Computed values

bare TiN(100), reaction MoO2Cl2 → MoO2Cl* + Cl* at a full inhibitor layer of 2,2,6,6-tetramethyl-3,5-heptanedione (enol) (bound by Hthd → C11H19O2* + ½ H2; 1.7 per nm²), 1.78 nm² cell
functional: r2SCAN+rVV10
remark: its electronic state is in doubt
Bader net atomic charge of the reacting Ti at the saddle point: 1.78 e
Bader net atomic charge of the reacting Mo at the saddle point: 1.67 e
Bader net atomic charge of the reacting Cl at the saddle point: -0.68 e